{"formula": "vanadium niobium oxide (VNbO4)", "sg": "P-4m2", "xc": "DFT (PBEsol)", "N(E) within ~0.2 eV of EF [states/eV per atom]": 0.324, "spin polarization near the Fermi level [%]": 86.60, "maximum site-projected spin moment [μ_B]": 1.403}
{"formula": "LiZn3", "sg": "Fm-3m", "xc": "DFT (PBE)", "theoretical density [g/cm3]": 5.880, "mean NN distance [Å]": 2.651, "lattice constant a [Å]": 6.122, "mean distance between the zinc site and the 12 closest atoms [Å]": 2.788}
{"formula": "tin silicide (SnSi3)", "sg": "Pmma", "case": "lattice parameters set to GeSi3 values", "xc": "WC", "N(E) within ~0.2 eV of EF [states/eV per atom]": 0.118}
{"formula": "GeBiSbTe4", "case": "sheet, +4% uniaxial strain in its plane, at right angles to a shortest lattice vector", "xc": "HSE06@PBE", "calculated band gap Eg [eV]": 0.88}
{"formula": "molybdenum selenide (MoSe2)", "case": "ultrathin sheet, +2.25% in-plane biaxial strain", "xc": "MS2", "E_vac − E_CBM [eV]": 4.30}
{"formula": "iron gallium oxide (Fe3GaO6)", "sg": "R3", "case": "(0001)-plane biaxial strain: +1%, cell clamped out of plane", "xc": "DFT (PBEsol)", "maximum site-projected spin moment [μ_B]": 4.004}
{"formula": "cristobalite-type GeO2", "sg": "P41212", "xc": "PET-OMat-S (machine-learned potential)", "lowest zone-center optical phonon frequency (negative if imaginary) [cm-1]": 56.40}
{"formula": "W3S4Se2", "case": "sheet, +3% biaxial strain in its plane", "xc": "HSE06 hybrid DFT", "calculated smallest direct gap [eV]": 1.972}
{"formula": "half-Heusler ScPtSb", "xc": "MACE-MPA-0 (machine-learned potential)", "shear modulus (VRH average) [GPa]": 50.04, "aggregate Young's modulus Y (VRH) [GPa]": 130.9, "elastic tensor component C11 [GPa]": 168.9, "elastic tensor component C12 [GPa]": 86.35, "elastic tensor component C44 [GPa]": 56.89, "isotropic Poisson ratio (VRH)": 0.308}
{"formula": "zirconium iridium platinum boride (Zr2Ir3Pt3B2)", "sg": "P4mm", "xc": "MACE-MPA-0 (machine-learned potential)", "remark": "doubtful: it relaxed to a cell whose proportions differ from the given one's by over 8%; without LO-TO splitting", "highest-frequency Γ mode without LO–TO splitting [cm-1]": 617}
{"formula": "lanthanum yttrium oxide (LaYO3)", "sg": "P-3m1", "xc": "RPBE", "average volume per atom [Å3/atom]": 15.6}
{"formula": "hafnium tin sulfide (HfSnS4)", "sg": "Cm", "xc": "AM05", "remark": "doubtful: the gap is so narrow that the bands may be inverted", "hole conductivity effective mass (directional harmonic mean) [m_0]": 1.234}